r2SCAN+rVV10 gives the etch step (*O)SiF3 + Cl2(g) → *OCl + SiClF3(g) (Cl2 breaking the last Si-O back bond; once the site has reacted with 1 HF) on low quartz SiO$_2$(0001) with 9.7 F per square nanometre (surface area of 1.44 nm² per cell) a length of the newly formed O-Cl bond in the product of 1.69 Å.